With LAK on r2SCAN geometries, we obtain for an O atom (neighbours Ga at 1.83 Å (which has 4 O), Ga at 1.85 Å (4 O), In at 2.23 Å (6 O); 2.88 Å from the defect) at an O vacancy holding one H (charge +1; as H on metal; the missing O was bonded to 1 In, 1 Ga and 1 Zn; nearest metals In at 1.8 Å, Zn at 2.5 Å, Ga at 2.6 Å, In at 3.2 Å and Zn at 3.4 Å) in amorphous 1:1:4 indium-gallium-zinc oxide (remark: such values missed their lab check; a learned potential made the glass) a quadrupole coupling C_Q of ¹⁷O of 5.19 MHz and a field-gradient asymmetry η of 0.09.